First-principles data

According to rev-vdW-DF2 on r2SCAN+rVV10 geometries, the reaction Si-C + NH3 → Si-NH2 + H-C of one molecule with one Si-C bond in amorphous Si42C10O64 cell representing H-free SiOC with 9 at.% C (one typical bond, r(Si–C) = 1.89 Å, CN(attacked Si) = 3 O + 1 C, CN(leaving C) = 4 Si, θ at C = 107°, 114°, 117° relative to the bond) (remark: barely checked against measurements; the glass is a bond-switching model; probably about 0.2 eV too low, to judge by coupled cluster on molecules) has a transition-state energy (relative to the free gas and the empty glass) of 2.89 eV. According to scalar-relativistic r2SCAN, an isolated pair of neutral Fe and Ni atoms (lowest electronic state found, positive if the Ni end is positive) has a dipole moment (0.25 Å apart) of -0.42 D, a dipole moment (0.3 Å apart) of -2.17 D, a dipole moment (0.35 Å apart) of -1.67 D, a dipole moment (0.4 Å apart) of -2.27 D, a dipole moment (0.45 Å apart) of -1.19 D and a dipole moment (0.5 Å apart) of -0.77 D. According to dielectric-dependent range-separated hybrid r2SCAN, chlorine atom replacing tellurium in a free-standing 2H-WTe2 monolayer has a most stable charge with Fermi level in mid gap of 1 e, a highest stable charge of 1 e and a lowest stable charge of -1 e. According to r2SCAN+rVV10 on rev-vdW-DF2 geometries, an ordered monolayer of the thiol C2H6S (R-SH → RS* + ½ H2, R = ethyl) on Ni(111) (clean surface) (coverage 4.81 molecules nm⁻², 1 per surface cell) (remark: not checked against measurements; uncertain by about 0.2 μB) has a change in the ferromagnetic slab's spin moment on coating of -0.6 μB per molecule. According to PBEsol, In-doped, O-deficient tetragonal HfO2 (P42/nmc) with In on 18.8% of cation sites and compensating vacancies on 4.69% of O sites (zero pressure, one Hf26In6O61 SQS) (remark: the same calculation in r2SCAN+rVV10 missed its lab check; the tetragonal cell is distorted, and is tetragonal only on average) has an energy relative to the polar Pca21 phase of -21.1 meV per formula unit. According to rev-vdW-DF2 on r2SCAN+rVV10 geometries, one H2O molecule in Al2O3 with an amorphous structure (site of lowest insertion energy in one supercell, nearest atom of the unperturbed glass 2.1 Å from its center, tightest contact H–O 1.37 Å) (remark: not checked against measurements; a learned potential made the glass; for the intact gas, which may also react with the glass) has a solution energy (from the free gas, negative if bound) of -0.49 eV. At the r2SCAN level, an In atom (bonded to 5 O; 3.16 Å from the defect) at interstitial H (charge -1; as H on metal; nearest metals Zn at 1.8 Å, In at 1.9 Å, Zn at 3.0 Å, Zn at 3.1 Å and In at 3.2 Å) in non-crystalline In–Ga–Zn oxide with [In]:[Ga]:[Zn] = 4:2:3 (remark: not checked against measurements; a learned potential made the glass; usually not the lowest form at this charge; without the cell's charged background, about 0.2 eV higher per unit of positive charge; with the core hole its sign may differ) shows an initial-state In 1s binding-energy shift (relative to its element's mean in the defect-free film) of -0.31 eV and an initial-state In 1s binding-energy shift (relative to the same atom without the defect) of -0.12 eV. At the ωB97M-V//ωB97X-D3(BJ) level, gaseous Mo(NH3) (name: amminemolybdenum) (remark: a ground state's spin is unsure) shows a ground-state spin multiplicity of 7. According to RPBE + transition-state theory with a kT/h prefactor, a Ge dangling bond with three Ge back-bonds in the near-interface region of Ge(001) covered by GeO2 (0.9 Å into the Ge from interface 1, total charge 0, reaction: Ge• + HF → Ge-F + H) (remark: one path at one site in one model; a route with other bond changes is lower; may include a change elsewhere in the stack; not checked against measurements) has a log10 of the zero-point-corrected forward rate per second (at 125 °C) of -9.3 and a log10 of the zero-point-corrected forward rate per second (at 400 °C) of 0.0. At the harmonic transition-state theory on r2SCAN+rVV10//rev-vdW-DF2 level, the elementary step *NH → *H + *N on Ru(10-11) (remark: the same calculation in rev-vdW-DF2 missed its lab check on barriers) shows a log10 of the forward rate constant in s⁻¹ (200 °C) of 1.2, a log10 of the forward rate constant in s⁻¹ (300 °C) of 3.3, a log10 of the forward rate constant in s⁻¹ (400 °C) of 4.8 and a log10 of the backward rate constant in s⁻¹ (300 °C, per site at unit coverages) of 1.2. According to rev-vdW-DF2, CO2 adsorbed on the Si-terminated NiSi2(111) surface has a zero-point energy change on adsorption of -0.01 eV, a net Bader charge on the adsorbate of -2.11 e, a work function change on adsorption (one adsorbate per 1.15 nm²) of 0.34 eV and a highest harmonic wavenumber of the adsorbate of 995 cm-1. According to HSE06 ΔSCF on r2SCAN geometries, a hydroxyl's O at an O vacancy holding two H (charge +2) in amorphous InGaZnO4 with a low mass density of 5.53 g cm⁻³ (remark: a learned potential made the glass; without the cell's charged background, about 0.2 eV higher per unit of positive charge; some sites include a lasting rearrangement of the glass) has a core-level O 1s binding-energy shift (relative to its element's mean in the defect-free film, mean over 8 sites) of 1.79 eV, a core-level O 1s binding-energy shift (relative to its element's mean in the defect-free film, lowest of 8 sites) of 1.11 eV and a core-level O 1s binding-energy shift (relative to its element's mean in the defect-free film, highest of 8 sites) of 2.39 eV. According to r2SCAN ΔSCF, the O atom (of those within 4 Å) whose 1s level changes most at an O vacancy (charge 0) in non-crystalline In–Ga–Zn oxide with [In]:[Ga]:[Zn] = 2:1:3 (remark: not checked against measurements; a learned potential made the glass; some sites may ionize in a larger cell; some sites include a lasting rearrangement of the glass) has a core-level O 1s binding-energy shift (relative to its element's mean in the defect-free film, mean over 8 sites) of -0.24 eV, a core-level O 1s binding-energy shift (relative to its element's mean in the defect-free film, lowest of 8 sites) of -1.06 eV, a core-level O 1s binding-energy shift (relative to its element's mean in the defect-free film, highest of 8 sites) of 0.29 eV and a scatter (1σ) of the core-level O 1s binding-energy shift (over 8 sites) of 0.45 eV. At the binary-encounter-Bethe (BEB) theory on Hartree-Fock orbitals with an ωB97M-V threshold level, gaseous Mo(NtBu)(OH) (name: (tert-butylimido)(hydroxo)molybdenum) (remark: not checked against measurements; Hartree-Fock's electronic state may differ from DFT's) shows a peak total electron-impact ionization cross section of 18.9 Å² and an electron energy at the peak of the ionization cross section of 78 eV. According to RPBE ΔSCF on r2SCAN+rVV10 geometries, a C atom (in CO; bonded to O, and to N of the surface) of reacted CO (turned into CNO (with N from the slab, on Ta)) on distorted form of the adsorbate-free c-TaN(100) surface (adsorption density 0.65 nm⁻²) (remark: not checked against measurements; the thin slab distorts; the surface is metastable, as it has a lower form; includes a rearrangement of the slab; the slab is probably too thin, so it may be 0.4 eV off; other products may be lower) has a core-level C 1s binding-energy shift (relative to C bonded to O in gaseous CO, after adding the adsorbate-free surface's work function) of -5.57 eV. According to r2SCAN-D4//ωB97X-D3(BJ), the gas-phase ion-pair formation e⁻ + BCl(NMe2)2 → B(NMe2)2⁺ + Cl⁻ + e⁻ (remark: not checked against measurements) has a thermochemical threshold energy at 0 K of 6.60 eV. According to r2SCAN+rVV10, BH3 adsorbed on bare W(110) (coverage 0.88 per nm², intact) has a net Bader charge on the adsorbate of -0.80 e and a work function change on adsorption of -0.13 eV. At the HSE06 ΔSCF on r2SCAN geometries level, the nearest metal to an H on metal at interstitial H (charge -1) in non-crystalline In–Ga–Zn oxide with [In]:[Ga]:[Zn] = 2:1:2 (remark: not checked against measurements; a learned potential made the glass; without the cell's charged background, about 0.2 eV higher per unit of positive charge; some sites aren't minima in HSE06; some sites include a lasting rearrangement of the glass; most sites probably have a lower form) shows a core-level In 3d binding-energy shift (relative to its element's mean in the defect-free film, mean over 4 sites where that is In) of -0.16 eV, a core-level In 3d binding-energy shift (relative to its element's mean in the defect-free film, lowest of 4 sites where that is In) of -0.48 eV and a core-level In 3d binding-energy shift (relative to its element's mean in the defect-free film, highest of 4 sites where that is In) of 0.16 eV. At the r2SCAN+rVV10 level, (La, F) co-doped rutile TiO2 with 1 La replacing Ti and 1 F replacing O in 16 formula units (lowest-energy configuration in the search, zero-stress geometry, symmetry Cm, a ≤ b along the parent rutile axes) (remark: not checked against measurements; the rutile cell is partly reconstructed; the rutile cell can't hold a distortion that may lower it; undoped rutile TiO2 comes out much too soft; includes local shifts around the defects) shows a mean polar displacement of Ti along a of 0.047 Å, a mean polar displacement of Ti along b of 0.020 Å and a mean polar displacement of Ti along c of 0.000 Å. At the rev-vdW-DF2 on r2SCAN+rVV10 geometries level, one Al atom on defect-free freestanding single-layer 1H-WSe2 (remark: not checked against measurements) shows a barrier to pass through the sheet from where it lands of 2.56 eV. At the CCSD(T)//ωB97X-D3(BJ) level, the gas-phase dissociative electron attachment e⁻ + AlH2Et → AlHEt + H⁻ (remark: not checked against measurements) shows a thermochemical threshold energy at 0 K of 2.88 eV. At the PBEsol (partly with r2SCAN force constants) + T-matrix level, an interstitial Cu atom (Cu_i) in cubic diamond (carbon) (q = +1) (remark: not checked against measurements; from a small supercell, whose images affect the defect strongly; rough, as a distortion around the defect is nearly unstable) shows a resonant phonon-scattering frequency of 1.8 THz. According to RPBE, S substituting for Ni at the metastable form of the coincidence interface of NiAl(110) with N-terminated wurtzite AlN(000-1) (one solute atom per 0.93 nm², matched at 8:11 surface cells, rotated by 12.4°, AlN strained by 3.7% and -2.7%) (remark: not checked against measurements; an idealized interface, with no sites tried inside the AlN; the clean interface may be only metastable; a lower, rearranged form isn't counted) has a segregation energy from a substitutional site in bulk NiAl (negative if bound) (most stable site) of -2.43 eV. According to r2SCAN+rVV10, a wurtzite Al0.67Sc0.33N(0001) capacitor with Zr(0001) electrodes under short-circuit boundary conditions (monodomain film with 8 cation planes, chemically ordered with the minority cation in zigzag chains, lattice mismatch taken up by straining the hcp Zr) (remark: not checked against measurements; an interface reacted) has an out-of-plane polarization in the film's middle as a share of the bulk's of 100 %.